Computed values

r²SCAN predicts that the neutral H interstitial (H_i) in YAu8Al4 (C2/m) (26-atom cell) has a density of states within about 0.4 eV of the Fermi energy of 0.300 states/eV per atom.
r2SCAN+rVV10 predicts that a Hf dopant on a La site (HfLa) (next to 3 Pt) in La8IrPt5 (I-4) (12.5% Hf) has a density of states within about 0.4 eV of the Fermi energy of 0.750 states/eV per atom.
LDA gives Sn2SeSTe2 (Pm) a density of states within about 0.4 eV of the Fermi energy of 0.302 states/eV per atom.
HSE06 gives a neutral Ag vacancy defect (VAg) (next to 2 Ag, 9 Al and 1 Cu) in Ag2CuAl4 (Imm2) (35-atom cell) a density of states within about 0.4 eV of the Fermi energy of 0.294 states/eV per atom.
LDA gives CrB-type ScSi (Cmcm) a density of states within about 0.4 eV of the Fermi energy of 0.546 states/eV per atom.
r2SCAN+SOC gives a Ta dopant on an Ir site (TaIr) in D019 WIr3 (1 in 18) a density of states within about 0.4 eV of the Fermi energy of 0.571 states/eV per atom.
r²SCAN predicts that a neutral Pt vacancy (next to 3 Ag and 9 Pt) in Pt4Ag (R-3m) (35-atom cell) has a density of states within about 0.4 eV of the Fermi energy of 1.124 states/eV per atom.
rev-vdW-DF2 gives a Ti dopant on a Mo site (TiMo) in Hf2MoZn2 (Cmmm) (1 in 7) a density of states within about 0.4 eV of the Fermi energy of 0.805 states/eV per atom.
PBEsol predicts that CrRu5 (Cm) has a density of states within about 0.4 eV of the Fermi energy of 0.895 states/eV per atom.
HSE06 gives NbMo7 (P4/mmm) a density of states within about 0.4 eV of the Fermi energy of 0.396 states/eV per atom.
HSE06 gives a neutral Te vacancy defect (VTe) (site 1 of 3) in Mo2Re2S5Te3 (Pm) (48-atom cell) (remark: doubtful: the cells may differ in a second way, such as a distortion that only some of them made, so their differences needn't come from the stated change) a density of states within about 0.4 eV of the Fermi energy of 0.201 states/eV per atom.
HSE06 gives Mo2RuNi (P4/mmm) a density of states within about 0.4 eV of the Fermi energy of 0.472 states/eV per atom.
PBEsol+SOC gives V2SnO6 (P-31m) a density of states within about 0.4 eV of the Fermi energy of 0.488 states/eV per atom, a largest on-site spin moment of 0.866 μB and a maximum absolute m_orb over all atomic sites of 0.020 μB.
SG4 predicts that a neutral Se vacancy defect (VSe) (site 1 of 9) in Hf3Ti2Se9Te (P3m1) (45-atom cell) has a density of states within about 0.4 eV of the Fermi energy of 0.385 states/eV per atom.
HSE06 gives a Ni dopant on a Co site (NiCo) (16-fold site) in HfCo5 (F-43m) (1 in 20) (remark: doubtful: the cells may be in different spin or electronic states, so their differences needn't come from the stated change) a density of states within about 0.4 eV of the Fermi energy of 0.447 states/eV per atom, a spin polarization ratio near the Fermi energy of -30.59 %, a net μ_spin per cell of 33.25 μB and a largest on-site spin moment of 2.012 μB.
PBEsol gives neutral Ta on the Ti site (TaTi) in Ti2TaMo2 (R-3m) (35-atom cell) a density of states within about 0.4 eV of the Fermi energy of 1.105 states/eV per atom.